Sc2In3AlN6(010) slab [C2/m], 14.4 Å film by r2SCAN -> surface energy 2.05 J/m2
HfZrO4 [P21/m], (010) surface, 3.6 Å film by PBEsol (remark: doubtful: it includes the strain energy of another functional's geometry) -> surface energy 0.97 J/m2
Mg3SSeTe(11-20) slab [P3m1], 6.4 Å film by PET-OMAD-S+D3(BJ) (machine-learned potential) -> surface energy 0.64 J/m2
TiCrO4(100) slab [Pmn2_1], 8.7 Å film by r2SCAN (remark: doubtful: it includes the strain energy of another functional's geometry) -> surface energy 1.15 J/m2
Na4ZnCdS4 [I222], (001) surface, 10.9 Å film by r2SCAN -> surface energy 0.35 J/m2
anti-NiAs-type NbN(10-10) slab, 10.3 Å film by rev-vdW-DF2 (remark: doubtful: it includes the strain energy of another functional's geometry) -> surface energy 2.61 J/m2
rutile ZnF2 [P42/mnm], (110) surface, 13.6 Å film by PBE+D3(BJ) (remark: doubtful: it includes the strain energy of another functional's geometry) -> surface energy 0.56 J/m2
ordered AgCl0.6Br0.4(100) slab [Immm], 5.9 Å film by LDA (remark: doubtful: it includes the strain energy of another functional's geometry) -> surface energy 0.58 J/m2